Computed values

Compound; Space group; Case; Method; Result
Hf2Zr2CN3; R-3m; +3% biaxial strain in the (0001) plane; PET-OMat-S (machine-learned potential); volume 13 Å³/atom
TaNb₃Se₆; Pm, #6; -1% biaxial strain parallel to (001); DFT-PBEsol; "distance from Nb to its farthest first-shell neighbor 2.938 Å; out-of-plane strain ε_⊥ for the (001) orientation 0.862 %"
Zn₂STe; P3m1, #156; -; PET-MAD-S 1.6 (machine-learned potential); "arithmetic mean of the Voigt and Reuss shear moduli 28.17 GPa; Young's modulus (Voigt–Reuss–Hill average) 72.69 GPa; stiffness matrix element C11 95.64 GPa; stiffness matrix element C12 40.11 GPa; stiffness matrix element C13 33.96 GPa; stiffness matrix element C33 112.8 GPa"
Cu₄In₃GaO₈; C2/m, #12; -; MACE-MPA-0+D3(BJ) (machine-learned potential); formation energy from the elements -1.3 eV atom⁻¹